{"formula": "Hg5Ga2S8", "sg": "I-4m2", "xc": "r2SCAN+rVV10", "ΔEf [eV atom⁻¹]": -0.41}
{"formula": "YSbTe", "sg": "P4/nmm", "xc": "r2SCAN+rVV10", "ΔEf [eV atom⁻¹]": -1.32}
{"formula": "Sr3Ru2O7", "sg": "I4/mmm", "xc": "r2SCAN", "ΔEf [eV atom⁻¹]": -2.23}
{"formula": "La10Si8O3", "sg": "P6/mmm", "xc": "r2SCAN+rVV10", "ΔEf [eV atom⁻¹]": -1.51}
{"formula": "NaZn2InTe4", "sg": "I-42m", "xc": "HSE06+D3", "ΔEf [eV atom⁻¹]": -0.54}
{"formula": "LaC", "sg": "P-1", "xc": "r2SCAN", "ΔEf [eV atom⁻¹]": -0.29}
{"formula": "BiSb2S3", "sg": "P-3m1", "xc": "r2SCAN+rVV10", "ΔEf [eV atom⁻¹]": -0.26}
{"formula": "LuTiO3F", "sg": "P21/c", "case": "no spin", "xc": "r2SCAN", "ΔEf [eV atom⁻¹]": -3.74}